Simulation summary

We ran WC on a Rh2B(010) slab in Pnma (7.5 Å thick layer) (remark: doubtful: it includes the strain energy of another functional's geometry) and found that its surface formation energy is 2.23 J m⁻².

When a Ga2Ge2O7(010) slab in P21/c (4.9 Å thick layer) is calculated with hybrid DFT (HSE06), the surface formation energy is 0.74 J m⁻².

We ran DFT-LDA on a Ba2IrPdIn4(010) slab in Amm2 (9.0 Å thick layer) (remark: doubtful: it includes the strain energy of another functional's geometry) and found that its surface formation energy is 1.04 J m⁻².

We ran DFT (PBEsol) on a SnGe7C2(100) slab in I-4m2 (7.4 Å thick layer) and found that its surface formation energy is 0.70 J m⁻².

We ran DFT (PBEsol) on a Ga3AlN2P2(11-20) slab in R3m (5.3 Å thick layer) and found that its surface formation energy is 0.82 J m⁻².

When a TiCu2(10-10) slab in P6/mmm (14.5 Å thick layer) is calculated with PET-OMat-S (machine-learned potential), the surface formation energy is 2.01 J m⁻².

When the (001) surface of ZrIr2 in I41/amd (6.2 Å film) is calculated with PET-OMat-S (machine-learned potential), the surface formation energy is 2.19 J m⁻².

We ran hybrid DFT (HSE06) on the (100) surface of α-YSF in P4/nmm (14.9 Å film) and found that its surface formation energy is 0.74 J m⁻².

When an InGa3P3As(11-20) slab in R3m (4.0 Å thick layer) is calculated with DFT (PBEsol), the surface formation energy is 0.56 J m⁻².

We ran hybrid DFT (HSE06) on a BaNiGa2(001) slab in Cmcm (3.5 Å thick layer) (remark: doubtful: it includes the strain energy of another functional's geometry) and found that its surface formation energy is 0.96 J m⁻².

We ran DFT (PBEsol) on a Cd2OSe(100) slab in Cmc21 (3.7 Å thick layer) and found that its surface formation energy is 0.32 J m⁻².

When the (001) surface of CaSnF6 in Fm-3m (8.4 Å film) is calculated with hybrid DFT (HSE06), the surface formation energy is 0.31 J m⁻².

When a Mg6Si2N(111) slab in Fm-3m (9.8 Å thick layer) is calculated with BEEF-vdW, the surface formation energy is 0.82 J m⁻².

We ran rev-vdW-DF2 on a CaLa2Ru(100) slab in C2/m (12.6 Å thick layer) (remark: doubtful: it includes the strain energy of another functional's geometry) and found that its surface formation energy is 0.53 J m⁻².

We ran MEAM (force field) on a FePt4(10-11) slab in R-3m (4.7 Å thick layer) and found that its surface formation energy is 2.02 J m⁻².

We ran WC on a RbHgBr3(001) slab in C2/m (10.2 Å thick layer) (remark: doubtful: it includes the strain energy of another functional's geometry) and found that its surface formation energy is 0.04 J m⁻².